Calculated properties

[r2SCAN] BP (F-43m, no. 216), [100] tensile deformation with full transverse and shear relaxation: separation of the boron–phosphorus neighbours most extended by the load at 0% applied tensile strain = 1.964 angstrom, separation of the boron–phosphorus neighbours most extended by the load at 1% applied tensile strain = 1.968 angstrom, separation of the boron–phosphorus neighbours most extended by the load at 2.5% applied tensile strain = 1.975 angstrom, separation of the boron–phosphorus neighbours most extended by the load at 5% applied tensile strain = 1.988 angstrom, separation of the boron–phosphorus neighbours most extended by the load at 7.5% applied tensile strain = 2.002 angstrom, separation of the boron–phosphorus neighbours most extended by the load at 10% applied tensile strain = 2.018 angstrom